First-principles data

r2SCAN meta-GGA predicts that the (100) face of ordered Zr0.5Ti0.5Si [Pmn21] (thickness t = 5.5 Å) (remark: doubtful: it includes the strain energy of another functional's geometry) has a surface energy of 1.9 J/m².

DFT (PBEsol) gives the (110) face of inverse Heusler Fe2NiSi (thickness t = 7.9 Å) a surface energy of 2.2 J/m².

DFT (PBE) gives the (11-20) surface of FeNi [R-3m] (7.6 Å film) a surface energy of 2.2 J/m².

DFT (PBE) gives the (10-10) surface of wurtzite InAs [P63mc] (3.7 Å film) a surface energy of 0.4 J/m². Experiment gives InAs (F-43m) a surface energy of 0.43 J/m² (single crystal, (110) face, indentation).

SevenNet-l3i5 (machine-learned potential) predicts that the (11-20) face of copper chromium diselenide [R3m] (thickness t = 3.7 Å) has a surface energy of 0.4 J/m².

PET-MAD-S 1.6 (machine-learned potential) gives the (11-20) face of ordered HgSe0.4Te0.6 [R3m] (thickness t = 4.6 Å) a surface energy of 0.2 J/m².

r2SCAN meta-GGA predicts that the (100) surface of Sr2HfZrO6 [I4/m] (5.8 Å film) (remark: doubtful: it includes the strain energy of another functional's geometry) has a surface energy of 1.2 J/m².

DFT (PBE) predicts that the (010) face of N2OTi2 [Cmc21] (thickness t = 12.1 Å) has a surface energy of 1.3 J/m².

r2SCAN+D3(BJ) gives the (10-10) face of As2Ga3P [P63mc] (thickness t = 10.2 Å) (remark: doubtful: it includes the strain energy of another functional's geometry) a surface energy of 0.8 J/m².

DFT (PBE) gives the (11-20) face of CNTaTi [R3m] (thickness t = 9.2 Å) (remark: doubtful: it includes the strain energy of another functional's geometry) a surface energy of 3.0 J/m².

DFT (PBE) gives the (11-20) surface of TaVN2 [P-6m2] (8.5 Å film) (remark: doubtful: it includes the strain energy of another functional's geometry) a surface energy of 2.9 J/m².

DFT-LDA predicts that the (010) face of In2Ni3Sb2 [Cm] (thickness t = 4.1 Å) (remark: doubtful: it includes the strain energy of another functional's geometry) has a surface energy of 1.2 J/m².

revPBE gives the (010) face of CdNa2Se4Sn [C2/m] (thickness t = 9.9 Å) (remark: doubtful: it includes the strain energy of another functional's geometry) a surface energy of 0.2 J/m².

PET-MAD-S 1.6 (machine-learned potential) predicts that the (11-20) face of ordered Ga0.4Al0.6As [Cm] (thickness t = 4.0 Å) has a surface energy of 0.6 J/m².

PET-OMat-S (machine-learned potential) predicts that the (11-20) face of GdSiZn [P-6m2] (thickness t = 6.1 Å) has a surface energy of 1.4 J/m².

SevenNet-0 (machine-learned potential) gives the (11-20) face of ordered Mg0.5Zn0.5Te [R3m] (thickness t = 4.4 Å) a surface energy of 0.2 J/m².

PET-MAD-S 1.6 (machine-learned potential) predicts that the (0001) face of beta-silicon nitride [P63/m] (thickness t = 5.8 Å) has a surface energy of 2.9 J/m². Experimentally, Si3N4 (phase not stated) has a mean surface energy of 1.8 J/m² (clean powder surface).

LDA (VWN) gives the (0001) face of GaRu3 [P63/mmc] (thickness t = 6.5 Å) (remark: doubtful: it includes the strain energy of another functional's geometry) a surface energy of 2.1 J/m².

DFT (PBEsol) gives the (010) face of Mo2W [Fmmm] (thickness t = 4.4 Å) a surface energy of 3.1 J/m².

MACE-MPA-0 (machine-learned potential) predicts that the (111) surface of cubic Ag2O [Pn-3m] (8.2 Å film) has a surface energy of 0.5 J/m².

DFT (PBEsol) predicts that the (10-10) face of hcp hafnium (thickness t = 11.0 Å) has a surface energy of 2.1 J/m².

SevenNet-l3i5 (machine-learned potential) predicts that the (11-20) surface of Al2PAs [P3m1] (4.0 Å film) has a surface energy of 0.6 J/m².

DFT (PBEsol) gives the (001) face of rocksalt tin arsenide [Fm-3m] (thickness t = 17.2 Å) a surface energy of 0.5 J/m².

DFT (PBE) predicts that the (001) face of CeFeNiSi [Cmcm] (thickness t = 8.0 Å) (remark: doubtful) has a surface energy of 1.6 J/m².